When the Sb<sub>Si</sub>–Au<sub>Si</sub> center in diamond cubic elemental silicon [Fd-3m, #227] (total magnetic moment 1 μB for q = +1 and 2 μB for q = 0) is calculated with HSE06 + one-dimensional multiphonon theory (remark: the spin is unsure; from an extrapolated curve; such values missed their lab check badly, and real capture can be far faster), the hole trapping cross-section at 300 K, direct multiphonon mechanism, trap charge 0 before capture is 3.7e-15 cm², the hole trapping cross-section at 150 K, direct multiphonon mechanism, trap charge 0 before capture is 1e-15 cm², the hole trapping cross-section at 450 K, direct multiphonon mechanism, trap charge 0 before capture is 6.2e-15 cm², the hole capture coefficient C<sub>p</sub> at 300 K by direct multiphonon capture, initial charge state 0 is 5.8e-08 cm³/s and the apparent activation energy E<sub>σ</sub> for hole capture at charge 0, from the cross-section near 300 K is 0.04 eV.
When the etch step (*Ge)(*GeH)(*Si)Si(OH) + H2O(g) + H2O(g) → (*GeH)(*Si)Si(OH)2 + *GeH + H2O(g) (H2O breaking the Si-Ge back bond, with a second H2O as the proton's relay) on H-terminated Si<sub>0.5</sub>Ge<sub>0.5</sub>(100)-(2×1) with one H per dimer atom (scission of the 2.40 Å bond at the Si center initially coordinated by one O (1.66 Å), one Si (2.36 Å) and two Ge (2.40, 2.47 Å), 1.22 nm² cell) is calculated with r²SCAN+rVV10 (remark: its k-points omit Γ, so the gap may be too wide; one random arrangement of the alloy), the vacuum-referenced highest occupied eigenvalue of the slab prior to the step is -4.92 eV, the slab LUMO energy vs. vacuum before the reaction step is -3.29 eV and the vacuum-referenced energy of the slab's highest occupied state after reaction and desorption of any volatile product is -4.96 eV.
We ran ωB97M-V//r²SCAN+rVV10 on an inhibitor layer of (dimethylamino)trimethylsilane (bound by SiMe3(NMe2) + F* → C2H6N* + SiC3H9F) on a-HfO<sub>2</sub> surface covered with fluorine at 6.7 atoms/nm² (1.19 nm² surface unit cell) (remark: r2SCAN+rVV10 missed its lab check on layers' densities and losses; another form might fill its gaps; one patch of a glass that a learned potential made; the slab has a lower form; this layer may not form) and found that its reaction energy per additional molecule on increasing the coverage from 1.7 to 2.5 nm⁻² is -0.08 eV and its reaction energy per additional molecule on increasing the coverage from 2.5 to 3.3 nm⁻² is 0.44 eV.
We ran DD-r²SCAN on a Zr<sub>Si</sub> center in alpha-quartz silicon(IV) oxide (total magnetic moment 0 μB for q = 0 and 1 μB for q = -1) (remark: the same atoms are lower as another defect; such values missed their lab check) and found that its relaxation energy in charge state 0, from the equilibrium geometry of charge state -1 is 1.74 eV, its Huang-Rhys parameter for charge state 0, from the relaxed geometry of charge state -1 is 64, its effective phonon frequency ħΩ for charge state 0 in the 0/-1 configuration coordinate diagram is 23 meV, its effective phonon frequency ħΩ for charge state -1 in the 0/-1 configuration coordinate diagram is 27 meV and its free-to-bound emission linewidth at 0 K (hole capture in charge state -1) is 0.62 eV.
We ran r²SCAN ΔSCF on r²SCAN+rVV10 geometries on an O atom (in OH; bonded to H, and to Ir of the surface; accepting an H bond from O) of reacted H2O2 (split into 2 × OH (on Ir)) on Ir(111) with a quarter monolayer of O adsorbed at fcc hollows in a (2×2) pattern (adsorption density 0.98 nm⁻²) (remark: other products may be lower) and found that its O 1s BE (vs. E<sub>F</sub>, one-point calibration to experiment) is 530.12 eV.
When an In atom (neighbours O at 2.08, 2.15, 2.18 and 2.38 Å; nearest metal Ga at 2.99 Å; 1.13 Å from the defect) with the most spin in its sphere at an O vacancy (charge +1; the missing O was bonded to 2 In and 1 Ga; nearest metals In at 1.1 Å, In at 2.4 Å, Ga at 2.9 Å, Ga at 3.3 Å and Zn at 3.7 Å) in InGaZnO<sub>4</sub> quenched into the amorphous state at 270 K ps⁻¹ is calculated with LAK on r²SCAN geometries (remark: not checked against measurements; a learned potential made the glass; the structure isn't a minimum in HSE06; the isotropic part lacks core polarization; this form is never the stable one in HSE06), the isotropic hyperfine parameter a for In-115 is 3016 MHz, the principal value of A(¹¹⁵In) with the smallest magnitude is 2950 MHz, the principal hyperfine parameter A<sub>ii</sub> of ¹¹⁵In (second largest in magnitude) is 2956 MHz and the principal ¹¹⁵In hyperfine coupling constant of greatest magnitude is 3143 MHz.
We ran ωB97M-V//ωB97X-D3(BJ) on the gas-phase dissociation AsF5⁺ (in loosely held pieces) → AsF4 + F⁺ (remark: not checked against measurements) and found that its E<sub>diss</sub> at 0 K is 8.05 eV.
When off-center substitutional F at the Ti site in TiSi (titanium monosilicide) [Pnma, #62] is calculated with r²SCAN (remark: not checked against measurements), the formation energy relative to the most stable F site in the extreme Ti-rich limit, where a native defect has zero formation energy is 5.50 eV, the formation energy relative to the most stable F site in the extreme Si-rich limit, where a native defect has zero formation energy is 0.00 eV and the formation energy relative to the most stable F site, at the midpoint of the chemical potential range is 1.99 eV.